DFT results

At the r2SCAN+rVV10 level, the neutral copper interstitial in Tl2O (thallous oxide) (space group R-3m) (24-atom cell, O-rich) (remark: doubtful) shows a formation energy E_f of 1.0 eV.
According to MACE-MPA-0 (machine-learned potential), a neutral antimony-on-indium antisite in Ni6In2BiSb (space group P-6m2) (30-atom cell, from the pure elements) has a formation energy E_f of -0.4 eV.
At the N12 level, a neutral H interstitial in YPt3Ni2 (space group P6/mmm) (36-atom cell, from the pure elements) (remark: doubtful: it includes the strain energy of another functional's geometry) shows a formation energy E_f of 0.5 eV.
According to PBEsol, a neutral vacancy on the calcium sublattice in ordered CaIr2Ga1.5Al0.5 (space group P-4m2) (30-atom cell, from the pure elements) has a formation energy E_f of 4.2 eV.
According to HSE06, the neutral hydrogen interstitial in Mg3MoO6 (space group R-3) (40-atom cell, from the pure elements) has a formation energy E_f of 0.0 eV.
At the SOGGA11 level, a neutral vacancy on the hafnium sublattice in HfSiC2 (space group P-4m2) (32-atom cell, from the pure elements) shows a formation energy E_f of 4.0 eV.
According to PET-OMat-S (machine-learned potential), a neutral niobium-on-tantalum antisite (next to 8 Ta) in TiTa5Nb2 (space group I4/mmm) (32-atom cell, from the pure elements) has a formation energy E_f of 0.0 eV.
According to r2SCAN+D3(BJ), a neutral Se vacancy (6-fold site) in Sb4Se3 (space group R-3m) (28-atom cell, Sb-rich) has a formation energy E_f of 1.5 eV.
At the PBEsol level, a neutral vacancy on the selenium sublattice (site 2 of 5) in ordered HfS0.5Se1.25Te0.25 (space group Pm) (48-atom cell, from the pure elements) (remark: doubtful: it includes the strain energy of another functional's geometry) shows a formation energy E_f of 3.2 eV.
According to r2SCAN, a neutral gallium-on-silicon antisite (4-fold site) in Ba2GaAl4Si3 (space group P-4m2) (40-atom cell, from the pure elements) has a formation energy E_f of -0.5 eV.
According to r2SCAN, a neutral Y-on-Ni antisite in YNi2Zn3 (space group P6/mmm) (36-atom cell, from the pure elements) has a formation energy E_f of 1.9 eV.
At the r2SCAN+D3(BJ) level, a neutral vacancy on the scandium sublattice (3-fold site) in Sc3C2 (space group P-3m1) (35-atom cell, C-rich) shows a formation energy E_f of 4.4 eV.
According to PET-OMAD-S (machine-learned potential), a neutral vacancy on the aluminum sublattice (next to 2 Al and 10 Pt) in Pt11Al5 (space group P2/m) (32-atom cell, Pt-rich) has a formation energy E_f of 0.4 eV.
At the LDA level, a neutral copper-on-arsenic antisite in CsCuAs (space group C2/m) (36-atom cell, from the pure elements) (remark: doubtful: it includes the strain energy of another functional's geometry) shows a formation energy E_f of 2.0 eV.
According to OFR2, a neutral vacancy on the antimony sublattice in Nb8RhCo2Sb4 (space group I-42m) (30-atom cell, from the pure elements) (remark: doubtful: it includes the strain energy of another functional's geometry) has a formation energy E_f of 2.2 eV.
At the PBEsol level, a neutral vacancy on the oxygen sublattice (site 2 of 8) in ordered Mg0.25Cd0.375Zn0.375O (space group Pm) (32-atom cell, from the pure elements) shows a formation energy E_f of 3.3 eV.
According to MS0, a neutral germanium-on-cobalt antisite (6-fold site) in Ti4Co7Ge3Si3 (space group R3m) (34-atom cell, from the pure elements) (remark: doubtful: it includes the strain energy of another functional's geometry) has a formation energy E_f of 4.5 eV.
At the r2SCAN level, a neutral indium-on-phosphorus antisite (site 2 of 5) in In5AlP5Sb (space group P3m1) (48-atom cell, from the pure elements) shows a formation energy E_f of 2.8 eV.
According to r2SCAN, a neutral vacancy on the copper sublattice (next to 9 Cu and 3 Si) in Cu5Si (pentacopper silicide) (space group P-62m) (36-atom cell, Si-rich) has a formation energy E_f of 0.8 eV.
At the PBEsol level, a neutral Sb vacancy (site 1 of 2) in GaAlSb2 (space group C222) (24-atom cell, from the pure elements) shows a formation energy E_f of 3.0 eV.
At the AM05 level, a neutral vacancy on the cesium sublattice (next to 7 Au) in Cs4Au3Ag (space group Pmm2) (32-atom cell, from the pure elements) (remark: doubtful: it includes the strain energy of another functional's geometry) shows a formation energy E_f of 2.1 eV.
At the PBEsol level, a neutral vacancy on the cobalt sublattice (site 2 of 2) in Co3In2O8 (space group C2/m) (26-atom cell, from the pure elements) shows a formation energy E_f of 4.7 eV.
According to optPBE-vdW, a neutral platinum-on-hafnium antisite in Hf2Pt9Bi (space group P4/mmm) (24-atom cell, from the pure elements) (remark: doubtful: it includes the strain energy of another functional's geometry) has a formation energy E_f of 4.2 eV.
According to PBEsol, a neutral vacancy on the nickel sublattice in Fe7Ni (space group R-3m) (32-atom cell, Fe-rich) has a formation energy E_f of 2.3 eV.